| Compound | System | Theory | Remark | Binding energy offset of the hafnium 4f7/2 photoemission peak from the substrate's own peak [eV] |
|---|---|---|---|---|
| fluorinated m-HfO₂(-111) at a coverage of 18.3 F atoms nm⁻² | surface Hf atom (bonded to 3 O and 4 F, and to Cl of the adsorbate; 2.1 Å below the adsorbate-free surface's top heavy atom) beside intact adsorbed AlMe2Cl, areal coverage of 0.76 per square nanometer | HSE06 ΔSCF on r2SCAN+rVV10 geometries | its lab check passed, but had no case like this; the surface is metastable, as it has a lower form; a bond of the surface opens; less sure, as electrons probably drifted into a level that the hole pulls down; less sure for a transition metal in a compound | 1.10 |